Computed values

At the r2SCAN+U level, orthorhombic perovskite scandium chromite (100) (outermost layer 2 O, subsurface ScO) shows a position of filled surface states above the valence band edge of 0.28 eV, an energy of the lowest unoccupied surface state below the CBM of 0.79 eV and an average surface stress (f_xx + f_yy)/2 (positive in tension) of 0.7 N/m. According to r2SCAN, the (110) surface of LiSbF4 (P213) (ending in SbF over F) has a position of filled surface states above the valence band edge of 0.50 eV, an energy of the lowest unoccupied surface state below the CBM of 0.15 eV and an average surface stress (f_xx + f_yy)/2 (positive in tension) of 0.3 N/m. At the r2SCAN+U level, VTaO4 (111) (No. 13) (outermost layer O, subsurface O and O) shows a position of filled surface states above the valence band edge of 0.19 eV and an average surface stress (f_xx + f_yy)/2 (positive in tension) of 2.7 N/m. At the r2SCAN level, the (001) surface of Sr5Ge2N6 (C2/c) (ending in Sr over N) shows a position of filled surface states above the valence band edge of 0.21 eV, an energy of the lowest unoccupied surface state below the CBM of 0.46 eV and an average surface stress (f_xx + f_yy)/2 (positive in tension) of -1.5 N/m. According to r2SCAN+U, RbMnF4·H2O (101) (No. 15) (outermost layer Rb, subsurface FH) has a position of filled surface states above the valence band edge of 0.32 eV and an average surface stress (f_xx + f_yy)/2 (positive in tension) of -0.1 N/m. According to r2SCAN+U, titanium sesquioxide (101) (No. 71) (outermost layer Ti, subsurface O) has a position of filled surface states above the valence band edge of 0.12 eV and an average surface stress (f_xx + f_yy)/2 (positive in tension) of -0.3 N/m. According to r2SCAN, MgBF5 (110) (No. 15) (outermost layer a half-occupied layer of F, subsurface B, a half-occupied layer of F and 2 F) has a position of filled surface states above the valence band edge of 0.10 eV and an average surface stress (f_xx + f_yy)/2 (positive in tension) of 0.4 N/m. At the r2SCAN level, the (11-20) surface of Cu4SnP10 (R3m) (ending in half a plane of Cu2P6 over Cu2SnP4) shows a position of filled surface states above the valence band edge of 0.24 eV, an energy of the lowest unoccupied surface state below the CBM of 0.18 eV and an average surface stress (f_xx + f_yy)/2 (positive in tension) of 0.2 N/m. According to r2SCAN, Al3Ca3SbSi2O14 (10-10) (No. 150) (outermost layer O, subsurface Ca) has a position of filled surface states above the valence band edge of 1.29 eV and an average surface stress (f_xx + f_yy)/2 (positive in tension) of -1.6 N/m. At the r2SCAN+U level, the (001) surface of CaFeGaO4 (Cmcm) (ending in half a plane of CaO2 over FeGaO2, CaO2, FeGaO2, CaO2, FeGaO2, CaO2 and FeGaO2) shows a position of filled surface states above the valence band edge of 0.18 eV, an energy of the lowest unoccupied surface state below the CBM of 0.66 eV and an average surface stress (f_xx + f_yy)/2 (positive in tension) of 1.0 N/m. At the r2SCAN level, IrGaS (010) (No. 31) (outermost layer S, subsurface Ir) shows a position of filled surface states above the valence band edge of 0.61 eV and an average surface stress (f_xx + f_yy)/2 (positive in tension) of 0.1 N/m. According to r2SCAN+rVV10, the (100) surface of Ba2Al2S5 (C2/c) (ending in S over S and Ba) has a position of filled surface states above the valence band edge of 0.62 eV and an average surface stress (f_xx + f_yy)/2 (positive in tension) of -0.1 N/m. According to r2SCAN, beta-erbium disilicate (110) (outermost layer 2 O, subsurface Er) (remark: 4f levels left out) has a position of filled surface states above the valence band edge of 0.55 eV, an energy of the lowest unoccupied surface state below the CBM of 0.13 eV and an average surface stress (f_xx + f_yy)/2 (positive in tension) of 1.8 N/m. According to r2SCAN+U, CrZnF6 (01-12) (No. 148) (outermost layer F, subsurface 2 F) has a position of filled surface states above the valence band edge of 0.18 eV and an average surface stress (f_xx + f_yy)/2 (positive in tension) of 0.4 N/m. At the r2SCAN level, the (010) surface of NaHSO4·H2O (Cc) (ending in O (out of HO) over H (out of HO) and H) shows a position of filled surface states above the valence band edge of 0.41 eV and an average surface stress (f_xx + f_yy)/2 (positive in tension) of 0.6 N/m. At the r2SCAN level, the (001) surface of scheelite-type HfSiO4 (I41/a) (ending in 2 O over HfSi) shows a position of filled surface states above the valence band edge of 0.25 eV and an average surface stress (f_xx + f_yy)/2 (positive in tension) of 4.1 N/m. At the r2SCAN level, double perovskite OsSm2LiO6 (010) (outermost layer O, subsurface O) (remark: 4f levels left out) shows a position of filled surface states above the valence band edge of 0.50 eV and an average surface stress (f_xx + f_yy)/2 (positive in tension) of 0.1 N/m. According to r2SCAN, ScYGeO5 (110) (No. 15) (outermost layer O, subsurface YGeO) has a position of filled surface states above the valence band edge of 0.12 eV and an average surface stress (f_xx + f_yy)/2 (positive in tension) of 1.2 N/m. At the r2SCAN+U level, AlMnYO5 (100) (No. 55) (outermost layer 2 O, subsurface Y) shows a position of filled surface states above the valence band edge of 0.46 eV and an average surface stress (f_xx + f_yy)/2 (positive in tension) of -1.6 N/m. According to r2SCAN, the (013) surface of Lu2WO6 (P2/c) (ending in half a plane of O over O) has a position of filled surface states above the valence band edge of 0.55 eV and an average surface stress (f_xx + f_yy)/2 (positive in tension) of 2.4 N/m. According to r2SCAN, the (10-14) surface of LiZr2(AsO4)3 (R-3c) (ending in O over ZrO) has a position of filled surface states above the valence band edge of 0.13 eV, an energy of the lowest unoccupied surface state below the CBM of 0.21 eV and an average surface stress (f_xx + f_yy)/2 (positive in tension) of -0.3 N/m. At the r2SCAN+rVV10 level, the (10-11) surface of AgCSO3F3 (R-3) (ending in F over AgO) shows a position of filled surface states above the valence band edge of 0.11 eV and an average surface stress (f_xx + f_yy)/2 (positive in tension) of 0.1 N/m. According to r2SCAN, stannic oxide (010) (No. 60) (outermost layer 2 O, subsurface 2 Sn) has a position of filled surface states above the valence band edge of 0.15 eV and an average surface stress (f_xx + f_yy)/2 (positive in tension) of 0.3 N/m. According to r2SCAN+U, VSrF5 (010) (No. 14) (outermost layer a half-occupied layer of F, subsurface F) has a position of filled surface states above the valence band edge of 0.66 eV and an average surface stress (f_xx + f_yy)/2 (positive in tension) of 0.8 N/m.